First-principles data

According to MEAM (force field), hexagonal Pd<sub>3</sub>Co in P6<sub>3</sub>/mmc, hexagonal (-0.75% biaxial strain in the (0001) plane) has an energy relative to the unstrained cell of 2.340 meV/atom and a mean in-plane stress, positive in tension of -3.766 GPa. According to vdW-DF2, CdI2-type SiS2 in P-3m1 (+4.5% shear strain between [0001] and [11-20]) has an energy relative to the unstrained cell of 0.934 meV/atom and a shear stress of 0.327 GPa. According to r²SCAN, ScPb2TaO6 in P4/mbm (-3% uniaxial strain along [100], other dimensions held) has an energy relative to the unstrained cell of 12.27 meV/atom and a uniaxial stress, positive in tension of -9.520 GPa. At the SevenNet-l3i5 (machine-learned potential) level, PrAg7O12 in Im-3 (+0.75% uniaxial strain along [110]) shows an energy relative to the unstrained cell of -1.851 meV/atom and a uniaxial stress, positive in tension of -1.416 GPa. According to rev-vdW-DF2, trigonal GeSn<sub>3</sub>S<sub>6</sub>Te<sub>2</sub> in P3m1, trigonal (+1.12% shear strain between [11-20] and [1-100]) has an energy relative to the unstrained cell of 0.137 meV/atom and a shear stress of 0.197 GPa. According to MACE-MPA-0 (machine-learned potential), rhombohedral Al<sub>4</sub>Zr<sub>2</sub>C<sub>5</sub> in R-3m, rhombohedral (-0.75% biaxial strain in the (10-10) plane) has an energy relative to the unstrained cell of 1.558 meV/atom and a mean in-plane stress, positive in tension of -2.747 GPa. At the GGA-PBEsol level, monoclinic TaAsP in P2/c, monoclinic (+1.6% uniaxial strain along [010], other dimensions held) shows an energy relative to the unstrained cell of 3.226 meV/atom and a uniaxial stress, positive in tension of 4.076 GPa. According to MACE-MPA-0 (machine-learned potential), rhombohedral Bi (+0.75% shear strain between [1-100] and [11-20]) has an energy relative to the unstrained cell of 0.084 meV/atom and a shear stress of 0.102 GPa.